Calculated properties

At the HSE level, MgZn₂As₂ (P3̄m1) shows a ΔH_f of -0.4 eV/atom. According to HSE, half-Heusler TiRhSb (F4̄3m) has a calculated band gap of 1.5 eV. According to r²SCAN, SiO₂ (C2/m) has a magnetic moment per atom of 0.0 μ_B/atom. At the r²SCAN+rVV10, averaged at 300 K level, Lu₂CBr₂ (R3̄m) shows a mean hole effective mass m_h* of 1.56 m₀. At the G0W0@r²SCAN (with r²SCAN's spin-orbit coupling added) level, Zn(NH₃)CN₂ (Pna2₁) shows a calculated E_g^dir (G0W0+SOC) of 5.53 eV and a lowest direct bandgap relative to the fundamental bandgap (one-shot GW with spin-orbit interaction) of 0.00 eV. According to r²SCAN+rVV10, K3Na2I5 (Immm) has a magnetic moment per atom of 0.0 μ_B/atom. At the r²SCAN+D4 level, YCF2 (R-3m) shows a calculated band gap of 4.6 eV. According to r²SCAN, BaCd₂Sn₂ (I4/mmm) has an atomic volume of 29 Å^3/atom.